{"formula": "MoC", "sg": "P-6m2", "case": "F trapped at a vacancy of Mo", "xc": "RPBE on rescaled r2SCAN geometries", "remark": "not checked against measurements", "log₁₀(N_vac/N_host) for a trapped F fraction of 0.5 at T = 100 °C": -51.4, "log₁₀(N_vac/N_host) for a trapped F fraction of 0.5 at T = 400 °C": -28.8, "log₁₀(N_vac/N_host) for a trapped F fraction of 0.5 at T = 800 °C": -18.3}
{"formula": "TiTaN2", "sg": "No. 141", "case": "F bound to the N vacancy", "xc": "r2SCAN+rVV10 on rescaled r2SCAN geometries", "remark": "not checked against measurements; the real crystal is probably full of vacancies, unlike this ideal one", "log₁₀(N_vac/N_host) for a trapped F fraction of 0.5 at T = 100 °C": -45.8, "log₁₀(N_vac/N_host) for a trapped F fraction of 0.5 at T = 400 °C": -25.6, "log₁₀(N_vac/N_host) for a trapped F fraction of 0.5 at T = 800 °C": -16.2}
{"formula": "zirconium disilicide", "sg": "No. 63", "case": "F bound to the Zr vacancy", "xc": "r²SCAN", "remark": "not checked against measurements", "log₁₀(N_vac/N_host) for a trapped F fraction of 0.5 at T = 100 °C": -17.6, "log₁₀(N_vac/N_host) for a trapped F fraction of 0.5 at T = 400 °C": -10.1, "log₁₀(N_vac/N_host) for a trapped F fraction of 0.5 at T = 800 °C": -6.6}
{"formula": "tungsten carbide", "sg": "No. 187", "case": "F bound to the C vacancy", "xc": "PBEsol on rescaled r2SCAN geometries", "remark": "not checked against measurements", "log₁₀(N_vac/N_host) for a trapped F fraction of 0.5 at T = 100 °C": -61.8, "log₁₀(N_vac/N_host) for a trapped F fraction of 0.5 at T = 400 °C": -34.7, "log₁₀(N_vac/N_host) for a trapped F fraction of 0.5 at T = 800 °C": -22.1}